Calculated properties

Compound & Space group & Case & Functional & Calculated bandgap energy [eV] \\
\hline
tetragonal BaLa2Nb2O9 & I4/mmm & -0.5% [100] uniaxial strain & HSE06 & 2.92 \\